Simulation summary

pristine monoclinic HfO2(-111), surface Hf atom (bonded to 6 O, and to O of the adsorbate; 1.2 Å below the adsorbate-free surface's top heavy atom) beside reacted H2O (split into OH (on Hf) and H (on O)), 0.76 nm⁻² coverage by r2SCAN on r2SCAN+rVV10 geometries (remark: other products may be lower) => ground-state QTAIM charge of Hf 2.65 e, atoms-in-molecules (AIM) charge on Hf with the core vacancy present and its charge counted 2.79 e